Q: What does HSE give for a Ga–Mn defect pair (Ga_Si–Mnᵢ) in diamond cubic silicon in Fd3̄m (total magnetic moment 5 μB for q = +1 and 4 μB for q = 0) (remark: such values missed their lab check)?
A: The ΔE_rel at q = +1, initial geometry q = 0 is 0.08 eV, the S (q = +1, from the q = 0 geometry) is 3.4, the energy of the effective phonon mode at charge +1, 1D configuration coordinate for the +1/0 transition is 24 meV, the ΔE_rel at q = 0, initial geometry q = +1 is 0.07 eV, the S (q = 0, from the q = +1 geometry) is 3.1 and the energy of the effective phonon mode at charge 0, 1D configuration coordinate for the +1/0 transition is 24 meV.

Task: estimate the HISS result for a Fe–F defect pair (Fe_Ga–Fᵢ) in wurtzite gallium nitride (spin magnetic moments of 3 and 4 μB in charge states +1 and 0, respectively, metastable in charge state 0) (remark: the same atoms are lower as another defect; may be a broken-symmetry spin state; the pair isn't bound at some charges; such values missed their lab check).
Answer: ΔE_rel at q = +1, initial geometry q = 0 0.70 eV, S (q = +1, from the q = 0 geometry) 20, energy of the effective phonon mode at charge +1, 1D configuration coordinate for the +1/0 transition 31 meV, ΔE_rel at q = 0, initial geometry q = +1 0.89 eV, S (q = 0, from the q = +1 geometry) 22 and energy of the effective phonon mode at charge 0, 1D configuration coordinate for the +1/0 transition 36 meV

Q: What does HSE give for vanadium (V, which isn't a vacancy) on Zr's site in monoclinic ZrO2 in P21/c (net spin 2 μB at charge -1 and 3 μB at charge -2) (remark: such values missed their lab check)?
A: The ΔE_rel at q = -1, initial geometry q = -2 is 1.05 eV, the S (q = -1, from the q = -2 geometry) is 22, the energy of the effective phonon mode at charge -1, 1D configuration coordinate for the -1/-2 transition is 40 meV, the ΔE_rel at q = -2, initial geometry q = -1 is 1.08 eV, the S (q = -2, from the q = -1 geometry) is 25 and the energy of the effective phonon mode at charge -2, 1D configuration coordinate for the -1/-2 transition is 38 meV.

Task: estimate the HISS result for an Al–O defect pair (Al_Si–O_N) in β-silicon nitride (on N bonded to 3 Si at 1.73 Å on average, magnetization 0 μB per cell at charge 0 and 1 μB per cell at charge -1) (remark: one charge is never the lowest (negative U); from an extrapolated curve; such values missed their lab check).
Answer: ΔE_rel at q = -1, initial geometry q = 0 2.41 eV

Q: What does DD-r2SCAN give for Fe on Al's site in wurtzite AlN in P63mc (net spin 5 μB at charge 0 and 4 μB at charge -1) (remark: such values missed their lab check)?
A: The ΔE_rel at q = 0, initial geometry q = -1 is 0.74 eV, the S (q = 0, from the q = -1 geometry) is 8.1, the energy of the effective phonon mode at charge 0, 1D configuration coordinate for the 0/-1 transition is 85 meV, the ΔE_rel at q = -1, initial geometry q = 0 is 0.72 eV, the S (q = -1, from the q = 0 geometry) is 8.3 and the energy of the effective phonon mode at charge -1, 1D configuration coordinate for the 0/-1 transition is 80 meV.

Task: estimate the HSE result for Ge on Hf's site in HfZrO4 in Pc (net spin 0 μB at charge 0 and 1 μB at charge -1) (remark: one charge is never the lowest (negative U); such values missed their lab check).
Answer: ΔE_rel at q = 0, initial geometry q = -1 1.84 eV

Task: estimate the DD-r2SCAN result for O-site N in B1 magnesium oxide (total magnetic moment 1 μB for q = +2 and 2 μB for q = +1) (remark: one charge is never the lowest (negative U); from an extrapolated curve; such values missed their lab check).
Answer: ΔE_rel at q = +2, initial geometry q = +1 1.97 eV

Task: estimate the r²SCAN result for interstitial Fe in monoclinic HfO2 in P21/c (net spin 2 μB at charge 0 and 1 μB at charge -1) (remark: such values missed their lab check).
Answer: ΔE_rel at q = 0, initial geometry q = -1 0.75 eV, S (q = 0, from the q = -1 geometry) 30, energy of the effective phonon mode at charge 0, 1D configuration coordinate for the 0/-1 transition 17 meV and energy of the effective phonon mode at charge -1, 1D configuration coordinate for the 0/-1 transition 24 meV

Q: What does r²SCAN give for a C–K defect pair (C_O–Kᵢ) in α-quartz silica (total magnetic moment 1 μB for q = 0 and 0 μB for q = -1) (remark: such values missed their lab check)?
A: The ΔE_rel at q = 0, initial geometry q = -1 is 1.13 eV, the S (q = 0, from the q = -1 geometry) is 19, the energy of the effective phonon mode at charge 0, 1D configuration coordinate for the 0/-1 transition is 50 meV, the ΔE_rel at q = -1, initial geometry q = 0 is 1.16 eV, the S (q = -1, from the q = 0 geometry) is 18 and the energy of the effective phonon mode at charge -1, 1D configuration coordinate for the 0/-1 transition is 54 meV.

Q: What does HSE give for a vacancy on the Zr sublattice in tetragonal zirconium silicate in I4₁/amd (total magnetic moment 1 μB for q = +1 and 0 μB for q = 0) (remark: such values missed their lab check)?
A: The ΔE_rel at q = +1, initial geometry q = 0 is 1.14 eV, the S (q = +1, from the q = 0 geometry) is 23, the energy of the effective phonon mode at charge +1, 1D configuration coordinate for the +1/0 transition is 43 meV, the ΔE_rel at q = 0, initial geometry q = +1 is 1.52 eV, the S (q = 0, from the q = +1 geometry) is 27 and the energy of the effective phonon mode at charge 0, 1D configuration coordinate for the +1/0 transition is 52 meV.

Task: estimate the HISS result for a vacancy of Y in cubic Y2O3 in Ia-3 (on the Y site with 6 O neighbours at a mean 2.28 Å, net spin 1 μB at charge -2 and 0 μB at charge -3) (remark: one charge is never the lowest (negative U); such values missed their lab check).
Answer: ΔE_rel at q = -2, initial geometry q = -3 1.41 eV, S (q = -2, from the q = -3 geometry) 36, energy of the effective phonon mode at charge -2, 1D configuration coordinate for the -2/-3 transition 34 meV, ΔE_rel at q = -3, initial geometry q = -2 1.47 eV, S (q = -3, from the q = -2 geometry) 35 and energy of the effective phonon mode at charge -3, 1D configuration coordinate for the -2/-3 transition 38 meV

Task: estimate the HISS result for Sn-site Y in cassiterite (tin dioxide) (total magnetic moment 2 μB for q = +1 and 1 μB for q = 0) (remark: such values missed their lab check).
Answer: ΔE_rel at q = +1, initial geometry q = 0 1.38 eV, S (q = +1, from the q = 0 geometry) 46, energy of the effective phonon mode at charge +1, 1D configuration coordinate for the +1/0 transition 26 meV, ΔE_rel at q = 0, initial geometry q = +1 1.48 eV, S (q = 0, from the q = +1 geometry) 45 and energy of the effective phonon mode at charge 0, 1D configuration coordinate for the +1/0 transition 29 meV

Q: What does HISS give for Si-site vanadium adjacent to a vacancy on the C sublattice in 4H-silicon carbide in P6₃mc (on the hexagonal C and hexagonal Si sites, magnetic moment 0 μB in the -1 charge state and 1 μB in the -2 state, metastable configuration at charge -2) (remark: such values missed their lab check)?
A: The ΔE_rel at q = -1, initial geometry q = -2 is 0.38 eV, the S (q = -1, from the q = -2 geometry) is 6.4, the energy of the effective phonon mode at charge -1, 1D configuration coordinate for the -1/-2 transition is 51 meV, the ΔE_rel at q = -2, initial geometry q = -1 is 0.39 eV, the S (q = -2, from the q = -1 geometry) is 6.3 and the energy of the effective phonon mode at charge -2, 1D configuration coordinate for the -1/-2 transition is 54 meV.

Q: What does HSE give for Nb on Ga's site in β-Ga2O3 in C2/m (on the Ga site with 6 O neighbours at a mean 2.00 Å, net spin 0 μB at charge +2 and 1 μB at charge +1) (remark: such values missed their lab check)?
A: The ΔE_rel at q = +2, initial geometry q = +1 is 1.06 eV, the S (q = +2, from the q = +1 geometry) is 21, the energy of the effective phonon mode at charge +2, 1D configuration coordinate for the +2/+1 transition is 44 meV, the ΔE_rel at q = +1, initial geometry q = +2 is 1.08 eV, the S (q = +1, from the q = +2 geometry) is 22 and the energy of the effective phonon mode at charge +1, 1D configuration coordinate for the +2/+1 transition is 43 meV.

Q: What does HSE give for Cu on Si's site in Si2N2O in Cmc21 (net spin 2 μB at charge -1 and 1 μB at charge -2) (remark: such values missed their lab check)?
A: The ΔE_rel at q = -1, initial geometry q = -2 is 0.69 eV, the S (q = -1, from the q = -2 geometry) is 10, the energy of the effective phonon mode at charge -1, 1D configuration coordinate for the -1/-2 transition is 52 meV, the ΔE_rel at q = -2, initial geometry q = -1 is 0.71 eV, the S (q = -2, from the q = -1 geometry) is 11 and the energy of the effective phonon mode at charge -2, 1D configuration coordinate for the -1/-2 transition is 52 meV.

Q: What does r2SCAN+rVV10 with HSE06 band edges give for Al-site Ru in zinc-blende aluminum antimonide (remark: unreliable, as a larger cell changes the relaxation energy greatly)?
A: The lattice reorganization energy λ (e⁻ capture, initial q = +1) is 0.18 eV.